(H₃O)₈NiSn₃(Cl₂)Cl₂₂·32H₂O (P1)
functional: r2SCAN+rVV10
theoretical density: 1.93 g cm⁻³
energy above the lowest-energy combination of other phases: 9 meV atom⁻¹
crystal binding energy relative to isolated atoms: 3.41 eV atom⁻¹

Y₄O₄TeF₂ (I4/mmm)
functional: DFT (r2SCAN)
theoretical density: 5.53 g cm⁻³
energy above the lowest-energy combination of other phases: 13 meV atom⁻¹
crystal binding energy relative to isolated atoms: 6.66 eV atom⁻¹

Pb₂Cs₂O₃ (I2₁3)
functional: r2SCAN+rVV10
theoretical density: 6.63 g cm⁻³
energy above the lowest-energy combination of other phases: -48 meV atom⁻¹
crystal binding energy relative to isolated atoms: 3.76 eV atom⁻¹

GaW₂B₂ (Pmmn)
functional: DFT (r2SCAN)
theoretical density: 13.75 g cm⁻³
energy above the lowest-energy combination of other phases: 75 meV atom⁻¹
crystal binding energy relative to isolated atoms: 6.46 eV atom⁻¹
density of states at the Fermi level: 0.19 per eV per atom

FeGa₇BAs₉O₃₆ (P1)
functional: r2SCAN+U
theoretical density: 4.13 g cm⁻³
energy above the lowest-energy combination of other phases: 13 meV atom⁻¹

Si₂C (I4̄2d)
functional: DFT (r2SCAN)
theoretical density: 2.68 g cm⁻³
energy above the lowest-energy combination of other phases: 272 meV atom⁻¹
crystal binding energy relative to isolated atoms: 5.58 eV atom⁻¹

Hf₃GeNbO₁₈As₃ (Cm)
functional: DFT (r2SCAN)
theoretical density: 5.64 g cm⁻³
energy above the lowest-energy combination of other phases: 35 meV atom⁻¹
crystal binding energy relative to isolated atoms: 5.85 eV atom⁻¹

Zn₂PbO₄ (P4₁22)
functional: r2SCAN+rVV10
theoretical density: 7.86 g cm⁻³
energy above the lowest-energy combination of other phases: 8 meV atom⁻¹
crystal binding energy relative to isolated atoms: 3.94 eV atom⁻¹

LiLa3SiS7 (P63)
functional: r2SCAN+rVV10
theoretical density: 4.21 g cm⁻³
energy above the lowest-energy combination of other phases: -36 meV atom⁻¹
crystal binding energy relative to isolated atoms: 5.44 eV atom⁻¹
measured: density = 4.218 g/cm³ (hexagonal, calculated from lattice parameters)

TiCr2 (I4/mmm)
functional: DFT (r2SCAN)
theoretical density: 5.91 g cm⁻³
energy above the lowest-energy combination of other phases: 73 meV atom⁻¹
crystal binding energy relative to isolated atoms: 3.80 eV atom⁻¹
density of states at the Fermi level: 0.69 per eV per atom

Ti11Si6Te2 (Cmce)
functional: DFT (r2SCAN)
theoretical density: 5.11 g cm⁻³
energy above the lowest-energy combination of other phases: 21 meV atom⁻¹
crystal binding energy relative to isolated atoms: 5.22 eV atom⁻¹
density of states at the Fermi level: 0.59 per eV per atom

ScTlO₂ (R3̄m)
functional: DFT (r2SCAN)
theoretical density: 8.01 g cm⁻³
energy above the lowest-energy combination of other phases: 106 meV atom⁻¹
crystal binding energy relative to isolated atoms: 5.50 eV atom⁻¹

Cd₃MgSb₈Si₂Br₁₆ (P3̄m1)
functional: r2SCAN+rVV10
theoretical density: 4.51 g cm⁻³
energy above the lowest-energy combination of other phases: 36 meV atom⁻¹
crystal binding energy relative to isolated atoms: 2.80 eV atom⁻¹

Hf₂SiAs₃ (P4̄m2)
functional: DFT (r2SCAN)
theoretical density: 9.33 g cm⁻³
energy above the lowest-energy combination of other phases: 11 meV atom⁻¹
crystal binding energy relative to isolated atoms: 5.13 eV atom⁻¹
density of states at the Fermi level: 0.27 per eV per atom

CaCdCo6F16 (I422)
functional: r2SCAN+U
theoretical density: 4.97 g cm⁻³
energy above the lowest-energy combination of other phases: 48 meV atom⁻¹

TbLiP₄O₁₂ (C2/c)
functional: DFT (r2SCAN)
theoretical density: 3.61 g cm⁻³
energy above the lowest-energy combination of other phases: -20 meV atom⁻¹

Hg₃MgTe₄ (P4̄3m)
functional: r2SCAN+rVV10
theoretical density: 6.86 g cm⁻³
energy above the lowest-energy combination of other phases: 13 meV atom⁻¹
crystal binding energy relative to isolated atoms: 2.12 eV atom⁻¹

RbKHfO₄ (C2/c)
functional: DFT (r2SCAN)
theoretical density: 5.06 g cm⁻³
energy above the lowest-energy combination of other phases: 50 meV atom⁻¹
crystal binding energy relative to isolated atoms: 5.09 eV atom⁻¹

Ta4W2C5 (C2/m)
functional: DFT (r2SCAN)
theoretical density: 15.06 g cm⁻³
crystal binding energy relative to isolated atoms: 8.19 eV atom⁻¹
density of states at the Fermi level: 0.449 per eV per atom

Pb₂O₃ (R3c)
functional: r2SCAN+rVV10
theoretical density: 10.17 g cm⁻³
energy above the lowest-energy combination of other phases: 34 meV atom⁻¹
crystal binding energy relative to isolated atoms: 4.07 eV atom⁻¹
measured: Pb2O3 (monoclinic, P21/c): density = 10.05 g/cm³

TiNdSbO₆ (P1̄)
functional: HSEsol
theoretical density: 5.87 g cm⁻³

Sn₃Na₂O₇ (P1̄)
functional: r2SCAN+rVV10
theoretical density: 5.13 g cm⁻³
energy above the lowest-energy combination of other phases: 76 meV atom⁻¹
crystal binding energy relative to isolated atoms: 4.61 eV atom⁻¹

Rh2CoSb (I4/mmm)
functional: DFT (r2SCAN)
theoretical density: 11.02 g cm⁻³
energy above the lowest-energy combination of other phases: 37 meV atom⁻¹
crystal binding energy relative to isolated atoms: 4.78 eV atom⁻¹
density of states at the Fermi level: 0.30 per eV per atom

Ti4Al3Si (P4/mmm)
functional: DFT (r2SCAN)
theoretical density: 4.02 g cm⁻³
energy above the lowest-energy combination of other phases: 84 meV atom⁻¹
crystal binding energy relative to isolated atoms: 4.75 eV atom⁻¹
density of states at the Fermi level: 0.67 per eV per atom

W2Cr3Ga (P63/mmc)
functional: revTPSS
theoretical density: 12.63 g cm⁻³
density of states at the Fermi level: 0.64 per eV per atom

CsAlWSi2N5 (P3m1)
functional: r2SCAN+rVV10
theoretical density: 3.77 g cm⁻³
energy above the lowest-energy combination of other phases: 61 meV atom⁻¹
density of states at the Fermi level: 0.19 per eV per atom

Ag2Te (Fd-3m)
functional: r2SCAN+rVV10
theoretical density: 7.62 g cm⁻³
energy above the lowest-energy combination of other phases: 165 meV atom⁻¹
crystal binding energy relative to isolated atoms: 2.86 eV atom⁻¹
density of states at the Fermi level: 0.15 per eV per atom
measured: Ag2Te (P21/c): density = 8.35 g/cm³, cohesive energy = 2.82 eV per atom (heats of formation)

Cs2K2MgIn2As4 (Pccm)
functional: r2SCAN+rVV10
theoretical density: 4.13 g cm⁻³
energy above the lowest-energy combination of other phases: 24 meV atom⁻¹
crystal binding energy relative to isolated atoms: 2.73 eV atom⁻¹

Ni6Hg2Cd2Zn3Al2 (Cmmm)
functional: DFT (r2SCAN)
theoretical density: 9.40 g cm⁻³
crystal binding energy relative to isolated atoms: 3.11 eV atom⁻¹
density of states at the Fermi level: 0.387 per eV per atom

GeH₂TeO₆ (P1)
functional: r2SCAN+D4
theoretical density: 4.83 g cm⁻³
energy above the lowest-energy combination of other phases: 72 meV atom⁻¹

TiV19O20 (I4)
functional: r2SCAN+U
theoretical density: 5.46 g cm⁻³
energy above the lowest-energy combination of other phases: 36 meV atom⁻¹

Mg₁₆Se₁₃S₃ (P6₃/mmc)
functional: DFT (r2SCAN)
theoretical density: 3.92 g cm⁻³
energy above the lowest-energy combination of other phases: 32 meV atom⁻¹
crystal binding energy relative to isolated atoms: 3.64 eV atom⁻¹